Task: estimate the r²SCAN result for SrMn3Cr4O12 (Im-3).
Answer: largest spin moment on one atom 3.840 μB

Q: What does GGA-PBE give for Mg6S5Se (P3m1, #156)?
A: The hole mass (harmonic mean over directions) is 0.733 m_e.

Q: What does MS2 give for aluminum orthoniobate (AlNbO4) (P-4m2, #115) (P = 5 GPa) (remark: doubtful)?
A: The hole mass (harmonic mean over directions) is 1.061 m_e.

Task: estimate the GGA-PBEsol result for ScInN2 (P4/mmm, #123).
Answer: lowest optical phonon at the zone centre (negative if imaginary) 150.5 cm⁻¹

Task: estimate the GGA-PBE result for InLuO3 (P3m1, #156).
Answer: static dielectric constant 28.2

Q: What does GGA-PBE give for ZnNi2O4 (Fd-3m, #227)?
A: The density of states within about 0.4 eV of the Fermi level is 0.519 states/eV per atom and the largest spin moment on one atom is 0.786 μB.

Q: What does DFT-LDA give for TaWSSe3 (P3m1, #156)?
A: The density of states within about 0.2 eV of the Fermi level is 0.448 states/eV per atom.

Q: What does GGA-PBEsol give for Mn2FeTe3 (R-3c, #167) ((0001) in-plane biaxial strain of +3%, no out-of-plane cell relaxation)?
A: The mean distance to the nearest neighbour is 2.646 Å, the shortest distance from Te to its first shell of neighbours is 2.732 Å and the longest distance from Te to its first shell of neighbours is 2.812 Å.

Task: estimate the PBE+D3(BJ) result for zirconium disulphide (ZrS2) (P6_3mc, #186).
Answer: volume 22.1 Å³/atom

Q: What does GGA-PBEsol give for Ga4PAs3 (Cm)?
A: The volume is 22.0 Å³/atom.

Task: estimate the rigid-ion Morse (force field) result for GeSi2O6 (C222) (+1% uniaxial strain along [100]).
Answer: energy relative to the unstrained cell 0.550 meV/atom and uniaxial stress, positive in tension 1.188 GPa

Task: estimate the GGA-PBE result for Li2TaNbO6 (R-3, #148).
Answer: hole mass (harmonic mean over directions) 1.843 m_e